Simulation summary

- hydroxylated monoclinic ZrO2(-111) surface (4.5 bridging OH/nm²), surface O atom (bonded to Zr, and to S of the adsorbate; accepting an H bond from Cl; 0.4 Å above the adsorbate-free surface's top heavy atom) beside reacted SOCl2 (split into OS (on O and Zr), HCl (with H from the slab, on Zr) and Cl (on Zr)), areal coverage of 0.75 per square nanometer: HSE06 ΔSCF on r2SCAN+rVV10 geometries (remark: its lab check passed, but had no case like this; other products may be lower) O 1s binding energy (referenced to the vacuum level of the adsorbate-free surface, calibrated to one measured line) 536.66 eV, EB(O 1s) − EB(substrate O 1s) 2.02 eV